an O vacancy near the interface of monoclinic HfO2(001) on amorphous SiO2, 2.5 Å into the monoclinic HfO2 from interface 1 by HSE (remark: one site in one model; this method missed its lab check) → transition level above valence band of monoclinic HfO2 (+2/0) 3.53 eV, transition level above valence band of monoclinic HfO2 (0/-1) 5.09 eV, transition level above valence band of monoclinic HfO2 (-1/-2) 5.50 eV